Calculations on Mg on Zn's site next to interstitial H in InGaZnO4 (space group P2/m) (Ga and Zn ordered in rows, charge +1, atom: Mg with 5 O at 1.94 to 2.16 Å, part of the defect) with r2SCAN ΔSCF (remark: such values missed their lab check, which had only other elements; the frozen core may make Mg's shifts 10 to 20% too large) yield a ΔEB(Mg 2p) relative to Mg_Zn (q = 0) of 0.65 eV, a Mg 2p BE shift due to initial-state effects, relative to the Mg-on-Zn defect at q = 0 of 0.64 eV and a Mg 2p XPS shift due to final-state effects (referenced to magnesium substituting for zinc in the 0 charge state) of 0.01 eV.
With PBEsol ΔSCF on r2SCAN geometries, we obtain for a nearest-neighbor Mg_Si–O_N pair in β-N4Si3 (charge -1, on the N site with 3 Si at 1.73 Å, atom: Mg with 3 N at 1.93 Å and 1 O at 1.98 Å, part of the defect) (remark: such values missed their lab check, which had only other elements; the frozen core may make Mg's shifts 10 to 20% too large) a ΔEB(Mg 2p) relative to Mg_Si (q = -2) of 1.22 eV.
Calculations on a nearest-neighbor In_Zn–Mg_Zn pair in wurtzite OZn (charge +1, atom: Mg with 4 O at 1.94 to 1.99 Å, part of the defect) with HSE06 ΔSCF on r2SCAN geometries (remark: such values missed their lab check, which had only other elements; the frozen core may make Mg's shifts 10 to 20% too large) yield a ΔEB(Mg 2p) relative to Mg_Zn (q = 0) of 0.53 eV.
With r2SCAN ΔSCF, we obtain for the point defect V_Mg in MgO (space group Fm-3m, No. 225) (charge -2, atom: Mg with 6 O at 1.98 to 2.12 Å, 4.2 Å from the defect) (remark: such values missed their lab check, which had only other elements; the frozen core may make Mg's shifts 10 to 20% too large) a Mg 2p BE shift vs. pristine crystal of -0.96 eV, an initial-state Mg 2p binding-energy shift with respect to the pristine crystal of -0.93 eV and a ΔEB(Mg 2p) due to final-state effects (vs. the pristine host) of -0.03 eV.
Calculations on Mg on Hf's site next to N on O's site in HfZrO4 (space group Pc) (polar orthorhombic phase, Hf and Zr in alternate (001) planes, charge -1, on the O site with 2 Hf at 2.04 to 2.14 Å and 1 Zr at 2.17 Å, atom: Mg with 6 O at 1.97 to 2.45 Å and 1 N at 2.27 Å, part of the defect) with HSE06 ΔSCF on r2SCAN geometries (remark: such values missed their lab check, which had only other elements; the frozen core may make Mg's shifts 10 to 20% too large) yield a ΔEB(Mg 2p) relative to Mg_Hf (q = -2) of -0.17 eV.
With HSE06 ΔSCF on r2SCAN geometries, we obtain for a nearest-neighbor Mg_In–Si_In pair in bixbyite In2O3 (space group Ia-3, No. 206) (charge 0, on the In site with 6 O at 2.13 to 2.23 Å, atom: Mg with 5 O at 2.05 to 2.17 Å, part of the defect) (remark: such values missed their lab check, which had only other elements; the frozen core may make Mg's shifts 10 to 20% too large) a ΔEB(Mg 2p) relative to Mg_In (q = -1) of 0.68 eV.
With HSE06 ΔSCF on r2SCAN geometries, we obtain for a nearest-neighbor Mg_Hf–H_i pair in monoclinic HfO2 (charge -1, atom: Mg with 7 O at 2.07 to 2.50 Å and 1 H at 2.09 Å, part of the defect) (remark: such values missed their lab check, which had only other elements; the frozen core may make Mg's shifts 10 to 20% too large) a ΔEB(Mg 2p) relative to Mg_Hf (q = -2) of 0.41 eV.
With PBEsol ΔSCF on r2SCAN geometries, we obtain for a nearest-neighbor Mg_Al–H_i pair in wurtzite AlN (space group P63mc, No. 186) (charge 0, atom: Mg with 4 N at 2.01 to 2.13 Å, part of the defect) (remark: such values missed their lab check, which had only other elements; the frozen core may make Mg's shifts 10 to 20% too large) a ΔEB(Mg 2p) relative to Mg_Al (q = -1) of 1.23 eV.
With HSE06 ΔSCF on r2SCAN geometries, we obtain for Mg on Si's site next to interstitial C in 4H-SiC (space group P63mc) (4H polytype, charge 0, on the Si site with 4 C at 1.88 to 1.89 Å and the C site with 4 Si at 1.88 to 1.90 Å, atom: Mg with 5 C at 2.03 to 2.26 Å, part of the defect) (remark: such values missed their lab check, which had only other elements; the frozen core may make Mg's shifts 10 to 20% too large) a ΔEB(Mg 2p) relative to Mg_Si (q = -2) of 1.41 eV.
With HSE06 ΔSCF on r2SCAN geometries, we obtain for the point defect Mg_i in diamond cubic Si (charge +2, atom: Mg with 10 Si at 2.50 to 2.78 Å, part of the defect) (remark: such values missed their lab check, which had only other elements; one k-point can split like atoms by about 0.3 eV; the frozen core may make Mg's shifts 10 to 20% too large) a ΔEB(Mg 2p) relative to Mg_Si (q = -2) of 4.23 eV.
With HSE06 ΔSCF on r2SCAN geometries, we obtain for Mg on Si's site next to a vacancy of O in α-quartz SiO2 (space group P3221) (charge 0, atom: Mg with 3 O at 1.82 to 1.84 Å, part of the defect) (remark: such values missed their lab check, which had only other elements; an unsure alignment; the frozen core may make Mg's shifts 10 to 20% too large) a ΔEB(Mg 2p) relative to Mg_Si (q = -2) of 2.95 eV.
With r2SCAN ΔSCF, we obtain for F on N's site next to Mg on Ga's site in wurtzite GaN (space group P63mc) (charge +1, atom: Mg with 3 N at 1.99 to 2.01 Å and 1 F at 2.05 Å, part of the defect) (remark: such values missed their lab check, which had only other elements; the frozen core may make Mg's shifts 10 to 20% too large) a ΔEB(Mg 2p) relative to Mg_Ga (q = -1) of 1.59 eV, a Mg 2p BE shift due to initial-state effects, relative to the Mg-on-Ga defect at q = -1 of 1.46 eV and a Mg 2p XPS shift due to final-state effects (referenced to magnesium substituting for gallium in the -1 charge state) of 0.13 eV.